With r2SCAN+rVV10, we obtain for RuAuSb$_6$ (C2/m, #12) a Fermi-level density of states g(E$_F$) in the presence of SOC of 0.45 per eV per atom.

Calculations on AcAu3Si (I4mm) with DFT-r2SCAN yield a Fermi-level density of states g(E$_F$) in the presence of SOC of 0.46 per eV per atom.

With DFT-r2SCAN, we obtain for Pd6PtBi (P4/mmm) a Fermi-level density of states g(E$_F$) in the presence of SOC of 0.98 per eV per atom.

Calculations on Ir$_2$ZrIn (Pmmm, #47) with DFT-r2SCAN yield a Fermi-level density of states g(E$_F$) in the presence of SOC of 0.25 per eV per atom.

With DFT-r2SCAN, we obtain for Y$_2$PdSn (Amm2, #38) a Fermi-level density of states g(E$_F$) in the presence of SOC of 0.48 per eV per atom.

With r2SCAN+rVV10, we obtain for Sr8GeBi5 (I-4) a Fermi-level density of states g(E$_F$) in the presence of SOC of 0.53 per eV per atom.

With DFT-r2SCAN, we obtain for Rh$_6$PtAl (C2/m, #12) a Fermi-level density of states g(E$_F$) in the presence of SOC of 1.11 per eV per atom and a SOC-corrected cohesive energy of 5.31 eV atom⁻¹.

Calculations on La$_4$FeSn (Immm, #71) with DFT-r2SCAN yield a Fermi-level density of states g(E$_F$) in the presence of SOC of 0.85 per eV per atom.

With DFT-r2SCAN, we obtain for ScZrSn (P4/nmm) a Fermi-level density of states g(E$_F$) in the presence of SOC of 0.52 per eV per atom.

With r2SCAN+rVV10, we obtain for Sn2SbSe (P4mm) a Fermi-level density of states g(E$_F$) in the presence of SOC of 0.25 per eV per atom.

Calculations on Sc2SnSb (Cmcm) with DFT-r2SCAN yield a Fermi-level density of states g(E$_F$) in the presence of SOC of 0.38 per eV per atom.

Calculations on RbNp2Cl8 (P-1) with r2SCAN+rVV10 yield a Fermi-level density of states g(E$_F$) in the presence of SOC of 0.58 per eV per atom.

With DFT-r2SCAN, we obtain for CaRuIr2Ga4 (R-3m) a Fermi-level density of states g(E$_F$) in the presence of SOC of 0.38 per eV per atom.

Calculations on Sc2WRh5B2 (P4/mbm) with DFT-r2SCAN yield a Fermi-level density of states g(E$_F$) in the presence of SOC of 0.60 per eV per atom and a SOC-corrected cohesive energy of 6.10 eV atom⁻¹.

With DFT-r2SCAN, we obtain for Sr$_5$Tl$_3$ (I4/mcm, #140) a Fermi-level density of states g(E$_F$) in the presence of SOC of 0.85 per eV per atom.

With DFT-r2SCAN, we obtain for HfTiMoCo (F-43m, #216) a Fermi-level density of states g(E$_F$) in the presence of SOC of 0.69 per eV per atom.